Calculated properties

(0001) hexagonal Al2 Pt3 surface (P63/mmc), 13.0 Å thick by DFT (PBEsol) -> work function 4.97 eV
AlB2-type titanium diboride (P6/mmm), Zn_Ti, 1 out of 8 by DFT (PBEsol) -> mean density of states in a window of roughly ±0.4 eV centred on EF 0.175 states/eV per atom